First-principles data

1. Ta2CS (R-3m): PET-OMAD-S (machine-learned potential) lowest optical phonon frequency at Γ (imaginary shown as negative) 141.6 cm⁻¹
2. SrCdP (P-6m2): PET-OMat-S (machine-learned potential) lowest optical phonon frequency at Γ (imaginary shown as negative) 49.29 cm⁻¹
3. Ba2ZrHfO6 (P4/mmm): SevenNet-l3i5+D3(BJ) (machine-learned potential) lowest optical phonon frequency at Γ (imaginary shown as negative) 80.22 cm⁻¹
4. NbSe2, sheet, +1.2% biaxial strain in its plane: DFT-PBEsol lowest optical phonon frequency at Γ (imaginary shown as negative) 127.6 cm⁻¹